Computed values

We ran r2SCAN-D4//ωB97X-D3(BJ) on the gas-phase dissociative electron attachment e⁻ + SnH2(vinyl) → SnH2 + C2H3⁻ (remark: not checked against measurements) and found that its thermochemical threshold energy at 0 K is 1.58 eV.
When electron-impact ion-pair formation from gas-phase RuOI2 giving RuOI⁺ and I⁻ is calculated with CCSD(T)//ωB97X-D3(BJ) (remark: not checked against measurements; some of this molecule's thresholds have a large triples correction; a ground state's spin is unsure), the thermochemical threshold energy at 0 K is 8.42 eV.
We ran r2SCAN-D4//ωB97X-D3(BJ) on the gas-phase electron-impact dissociative ionization e + CrOF4 → CrOF3⁺ + F + 2e (remark: not checked against measurements) and found that its thermochemical threshold energy at 0 K is 13.17 eV.
When the gas-phase dissociative ionization e⁻ + Ir(CNMe) → Ir + CNMe⁺ + 2 e⁻ (CNMe: methyl isocyanide) is calculated with r2SCAN-D4//ωB97X-D3(BJ) (remark: not checked against measurements), the thermochemical threshold energy at 0 K is 14.17 eV.
When the gas-phase dissociative ionization e⁻ + MeOCH2CH2OMe → CH2OMe⁺ + CH2OMe + 2 e⁻ (parent molecule: 1,2-dimethoxyethane) is calculated with CCSD(T)//ωB97X-D3(BJ), the thermochemical threshold energy at 0 K is 10.46 eV.
We ran r2SCAN-D4//ωB97X-D3(BJ) on the gas-phase dissociative electron attachment e⁻ + GeCl2(OH2) → GeCl2⁻ + H2O (remark: not checked against measurements) and found that its thermochemical threshold energy at 0 K is -0.95 eV.
We ran PBE0-D3(BJ)//ωB97X-D3(BJ) on the gas-phase ion-pair formation e⁻ + HfMeF3 → HfF3⁺ + CH3⁻ + e⁻ (remark: not checked against measurements) and found that its thermochemical threshold energy at 0 K is 11.49 eV.
We ran B2GP-PLYP-D3(BJ)//ωB97X-D3(BJ) on the CF3C(O)C(CF3)2⁻ + F dissociation channel of electron attachment to an isolated C5F10O molecule (parent molecule: perfluoro(3-methyl-2-butanone)) (remark: not checked against measurements) and found that its thermochemical threshold energy at 0 K is 0.23 eV.